Computed values

ωB97X-D3(BJ) run on gas-phase ligand exchange NiCp(NO) + AlH3 → NiH(NO) + AlH2Cp finished: length of the newly formed Al–C bond in the second product = 2.23 Å, Mayer bond order of the second product's new aluminum–carbon bond = 1.88, charge on the aluminum centre in the second product by Hirshfeld partitioning = 0.40 e
r2SCAN run on amorphous In-Ga-Zn-O (In:Ga:Zn = 1:1:2), Zn atom (bonded to 4 O; to 5 O without the defect; 3.35 Å from the defect) at an O vacancy with one H 2.1 Å away (charge -1; as H on metal; the missing O was bonded to 2 Ga and 1 Zn; the metals nearest to the vacant site are Ga at 1.4 Å, Ga at 1.4 Å, Zn at 2.1 Å, In at 3.1 Å and Zn at 3.1 Å) (remark: such values missed their lab check; a learned potential made the glass; metals trap two of the electrons, and in HSE06 such forms are almost never as stable as charge +1) finished: ⁶⁷Zn quadrupolar coupling constant C_Q = -18.5 MHz, electric-field-gradient (EFG) asymmetry η = 0.87